DFT results

Zr₂TiCu in P4/mmm, #123 by r²SCAN → bulk resistivity × MFP, basal plane 14.03 10⁻¹⁶ Ω m², ρ × λ parallel to the c axis 25.73 10⁻¹⁶ Ω m²
KVOBr₃Cl in P1, #1 by GGA-PBEsol (remark: doubtful) → static dielectric constant 8.8